DFT results

Calculations on Sr-site-substituted SrTiO3 in the perovskite structure (1 Ba per 4 f.u.) ((001) film clamped to the lattice of SrVO3, space group Cmm2) with GGA-PBEsol (remark: not checked against measurements; for one orientation of the dopants) yield a lowest zone-center optical phonon (20-atom cell, no LO-TO splitting) of 71 cm-1 and a highest zone-center optical phonon (20-atom cell, no LO-TO splitting) of 844 cm-1.

Calculations on Ba-site-substituted BaTiO3 in the perovskite structure (3 Ca per 8 f.u.) (one quasi-random cell, stress-free, space group Pmm2) with GGA-PBEsol (remark: not checked against measurements) yield a lowest zone-center optical phonon (40-atom cell, no LO-TO splitting) of 72 cm-1 and a highest zone-center optical phonon (40-atom cell, no LO-TO splitting) of 808 cm-1.

With GGA-PBEsol, we obtain for anatase TiO2 with 2 Gd for Ti and 1 O vacancy in 16 formula units (lowest arrangement found, stress-free, space group P1) (remark: not checked against measurements; the anatase cell is probably only metastable) a lowest zone-center optical phonon (47-atom cell, no LO-TO splitting) of 50 cm-1 and a highest zone-center optical phonon (47-atom cell, no LO-TO splitting) of 868 cm-1.

With GGA-PBEsol, we obtain for an anatase TiO2 supercell of 16 formula units containing 1 substitutional Be (Ti site) and 1 interstitial Be (most stable of the configurations tested, unstressed, P1 space group) (remark: not checked against measurements) a lowest zone-center optical phonon (49-atom cell, no LO-TO splitting) of 73 cm-1 and a highest zone-center optical phonon (49-atom cell, no LO-TO splitting) of 895 cm-1.

Calculations on perovskite LaInO3 (stress-free, space group Pnma) with GGA-PBEsol (remark: not checked against measurements) yield a lowest zone-center optical phonon (20-atom cell, no LO-TO splitting) of 67 cm-1 and a highest zone-center optical phonon (20-atom cell, no LO-TO splitting) of 590 cm-1.

Calculations on SrSnO3 perovskite (epitaxial (110) film, in-plane biaxial strain of +2%, orthorhombic Pnma) with GGA-PBEsol (remark: not checked against measurements) yield a lowest zone-center optical phonon (20-atom cell, no LO-TO splitting) of 97 cm-1 and a highest zone-center optical phonon (20-atom cell, no LO-TO splitting) of 684 cm-1.

With GGA-PBEsol, we obtain for rocksalt MgO with 8 Mg replaced by Be in a supercell of 16 formula units (single SQS, zero stress, space group P1) (remark: not checked against measurements; the rock-salt cell is probably only metastable) a lowest zone-center optical phonon (32-atom cell, no LO-TO splitting) of 91 cm-1 and a highest zone-center optical phonon (32-atom cell, no LO-TO splitting) of 1046 cm-1.

With GGA-PBEsol, we obtain for Sc-doped, O-deficient anatase TiO2 (2 Sc_Ti + 1 V_O in 8 f.u.) (most stable of the configurations tested, unstressed, P1 space group) (remark: not checked against measurements; the anatase cell is probably only metastable; the anatase cell is partly reconstructed) a lowest zone-center optical phonon (23-atom cell, no LO-TO splitting) of 74 cm-1 and a highest zone-center optical phonon (23-atom cell, no LO-TO splitting) of 927 cm-1.

With GGA-PBEsol, we obtain for rutile-structured TiO2 with Ti-site Sn substitution (1 in 8 f.u.) (coherent (101) epitaxy on IrO2, no misfit relaxation, film symmetry P-1) (remark: not checked against measurements; for one orientation of the dopants) a lowest zone-center optical phonon (24-atom cell, no LO-TO splitting) of 44 cm-1 and a highest zone-center optical phonon (24-atom cell, no LO-TO splitting) of 810 cm-1.

With GGA-PBEsol, we obtain for anatase TiO2:Al,P (1 Al and 1 P at Ti sites, 8-formula-unit cell) (most stable of the configurations tested, unstressed, P1 space group) (remark: not checked against measurements) a lowest zone-center optical phonon (24-atom cell, no LO-TO splitting) of 54 cm-1 and a highest zone-center optical phonon (24-atom cell, no LO-TO splitting) of 1056 cm-1.

With GGA-PBEsol, we obtain for Sr-site-substituted SrTiO3 in the perovskite structure (1 Ba per 4 f.u.) (film with 0% biaxial strain in the (110) plane, Pm symmetry) (remark: not checked against measurements; for one orientation of the dopants) a lowest zone-center optical phonon (20-atom cell, no LO-TO splitting) of 36 cm-1 and a highest zone-center optical phonon (20-atom cell, no LO-TO splitting) of 813 cm-1.

With GGA-PBEsol, we obtain for perovskite BaTiO3 with 1 Al for Ti and 1 Ta for Ti in 8 formula units (lowest arrangement found, stress-free, space group Cm) (remark: not checked against measurements) a lowest zone-center optical phonon (40-atom cell, no LO-TO splitting) of 97 cm-1 and a highest zone-center optical phonon (40-atom cell, no LO-TO splitting) of 805 cm-1.

With GGA-PBEsol, we obtain for Nd-doped, O-deficient anatase TiO2 (2 Nd_Ti + 1 V_O in 8 f.u.) (most stable of the configurations tested, unstressed, P1 space group) (remark: not checked against measurements; the anatase cell is probably only metastable; the anatase cell is partly reconstructed) a lowest zone-center optical phonon (23-atom cell, no LO-TO splitting) of 53 cm-1 and a highest zone-center optical phonon (23-atom cell, no LO-TO splitting) of 884 cm-1.

Calculations on a periodic stack of TiO2 and ZrO2 (100) layers sharing one rutile lattice (5/1 cation-layer sequence, zero stress, sp. gr. P2) with GGA-PBEsol (remark: not checked against measurements; the rutile cell can't hold a distortion that may lower it) yield a lowest zone-center optical phonon (36-atom cell, no LO-TO splitting) of 48 cm-1 and a highest zone-center optical phonon (36-atom cell, no LO-TO splitting) of 800 cm-1.

Calculations on Sr-site-substituted SrTiO3 in the perovskite structure (1 Mg per 8 f.u.) (stress-free, space group Amm2) with GGA-PBEsol (remark: not checked against measurements) yield a lowest zone-center optical phonon (40-atom cell, no LO-TO splitting) of 62 cm-1 and a highest zone-center optical phonon (40-atom cell, no LO-TO splitting) of 821 cm-1.

Calculations on (Ga, Ta) co-doped rutile TiO2 with 3 Ga and 3 Ta on Ti sites in 8 formula units (one quasi-random cell, stress-free, space group Imm2) with GGA-PBEsol (remark: not checked against measurements; its symmetry isn't settled) yield a lowest zone-center optical phonon (24-atom cell, no LO-TO splitting) of 9 cm-1 and a highest zone-center optical phonon (24-atom cell, no LO-TO splitting) of 857 cm-1.

With GGA-PBEsol, we obtain for SrTiO3 in the perovskite structure with 1 Ga and 1 F substituting for Ti and O, respectively, per 4 f.u. (unstressed, most stable arrangement identified, Pm space group) (remark: not checked against measurements) a lowest zone-center optical phonon (20-atom cell, no LO-TO splitting) of 30 cm-1 and a highest zone-center optical phonon (20-atom cell, no LO-TO splitting) of 815 cm-1.

Calculations on CaZrO3 perovskite ((001) film, +3% epitaxial strain, Cc phase) with GGA-PBEsol (remark: not checked against measurements) yield a lowest zone-center optical phonon (20-atom cell, no LO-TO splitting) of 97 cm-1 and a highest zone-center optical phonon (20-atom cell, no LO-TO splitting) of 741 cm-1.

Calculations on (Sc, Ta) co-doped rutile TiO2 with 2 Sc and 2 Ta on Ti sites in 8 formula units (lowest arrangement found, stress-free, space group Ima2) with GGA-PBEsol (remark: not checked against measurements) yield a lowest zone-center optical phonon (24-atom cell, no LO-TO splitting) of 36 cm-1 and a highest zone-center optical phonon (24-atom cell, no LO-TO splitting) of 833 cm-1.

Calculations on rutile TiO2 with 4 Ga for Ti and 2 O vacancies in 8 formula units (lowest arrangement found, stress-free, space group P1) with GGA-PBEsol (remark: not checked against measurements; the rutile cell is probably only metastable) yield a lowest zone-center optical phonon (22-atom cell, no LO-TO splitting) of 97 cm-1 and a highest zone-center optical phonon (22-atom cell, no LO-TO splitting) of 833 cm-1.

Calculations on NaTaO3 perovskite (epitaxial (001) film, in-plane biaxial strain of -1%, orthorhombic Pnma) with GGA-PBEsol (remark: not checked against measurements) yield a lowest zone-center optical phonon (20-atom cell, no LO-TO splitting) of 53 cm-1 and a highest zone-center optical phonon (20-atom cell, no LO-TO splitting) of 946 cm-1.

Calculations on a rutile cell of 8 TiO2 formula units with 2 Ti replaced with La and 1 O atom removed (lowest-energy configuration found, (001) film under +2% biaxial strain, space group P1) with GGA-PBEsol (remark: not checked against measurements; the rutile cell is partly reconstructed) yield a lowest zone-center optical phonon (23-atom cell, no LO-TO splitting) of 83 cm-1 and a highest zone-center optical phonon (23-atom cell, no LO-TO splitting) of 841 cm-1.

With GGA-PBEsol, we obtain for anatase TiO2:Y,Ta (1 Y and 1 Ta at Ti sites, 16-formula-unit cell) (most stable of the configurations tested, unstressed, P1 space group) (remark: not checked against measurements) a lowest zone-center optical phonon (48-atom cell, no LO-TO splitting) of 56 cm-1 and a highest zone-center optical phonon (48-atom cell, no LO-TO splitting) of 856 cm-1.

With GGA-PBEsol, we obtain for rutile-structured TiO2 with Ti-site Hf substitution (1 in 8 f.u.) (fully strained epitaxial (101) film on MoO2, P1 phase) (remark: not checked against measurements; for one orientation of the dopants) a lowest zone-center optical phonon (24-atom cell, no LO-TO splitting) of 54 cm-1 and a highest zone-center optical phonon (24-atom cell, no LO-TO splitting) of 772 cm-1.

Calculations on (Ba, F) co-doped rutile TiO2 with 1 Ba replacing Ti and 2 F replacing O in 8 formula units (stress-free Imm2 phase, lowest-energy configuration sampled) with GGA-PBEsol (remark: not checked against measurements; the rutile cell is partly reconstructed) yield a lowest zone-center optical phonon (24-atom cell, no LO-TO splitting) of 59 cm-1 and a highest zone-center optical phonon (24-atom cell, no LO-TO splitting) of 834 cm-1.

Calculations on Al-doped, O-deficient anatase TiO2 (2 Al_Ti + 1 V_O in 16 f.u.) (single SQS, zero stress, space group P1) with GGA-PBEsol (remark: not checked against measurements) yield a lowest zone-center optical phonon (47-atom cell, no LO-TO splitting) of 66 cm-1 and a highest zone-center optical phonon (47-atom cell, no LO-TO splitting) of 908 cm-1.

With GGA-PBEsol, we obtain for GdAlO3 perovskite (orthorhombic Pnma, zero stress) (remark: not checked against measurements) a lowest zone-center optical phonon (20-atom cell, no LO-TO splitting) of 99 cm-1 and a highest zone-center optical phonon (20-atom cell, no LO-TO splitting) of 728 cm-1.

With GGA-PBEsol, we obtain for Sr-site-substituted SrTiO3 in the perovskite structure (4 Ca per 8 f.u.) (one quasi-random cell, (001) film at +2% biaxial strain, space group Pm) (remark: not checked against measurements; for one orientation of the dopants) a lowest zone-center optical phonon (40-atom cell, no LO-TO splitting) of 45 cm-1 and a highest zone-center optical phonon (40-atom cell, no LO-TO splitting) of 804 cm-1.

With GGA-PBEsol, we obtain for rutile TiO2 ((101)-oriented film strained by 25% of its lattice mismatch with RhO2, P21/c phase) (remark: not checked against measurements; its symmetry isn't settled) a lowest zone-center optical phonon (24-atom cell, no LO-TO splitting) of 7 cm-1 and a highest zone-center optical phonon (24-atom cell, no LO-TO splitting) of 800 cm-1.

Calculations on Sr-site-substituted SrTiO3 in the perovskite structure (3 Ba per 4 f.u.) (lowest arrangement found, (110) film at 0% biaxial strain, space group Pm) with GGA-PBEsol (remark: not checked against measurements; for one orientation of the dopants) yield a lowest zone-center optical phonon (20-atom cell, no LO-TO splitting) of 92 cm-1 and a highest zone-center optical phonon (20-atom cell, no LO-TO splitting) of 781 cm-1.

With GGA-PBEsol, we obtain for perovskite SrTiO3 with 1 In for Ti and 1 F for O in 8 formula units (lowest arrangement found, stress-free, space group P1) (remark: not checked against measurements) a lowest zone-center optical phonon (40-atom cell, no LO-TO splitting) of 54 cm-1 and a highest zone-center optical phonon (40-atom cell, no LO-TO splitting) of 819 cm-1.

Calculations on rutile TiO2 ((001) film clamped to the lattice of SnO2, space group I-4) with GGA-PBEsol (remark: not checked against measurements) yield a lowest zone-center optical phonon (24-atom cell, no LO-TO splitting) of 62 cm-1 and a highest zone-center optical phonon (24-atom cell, no LO-TO splitting) of 763 cm-1.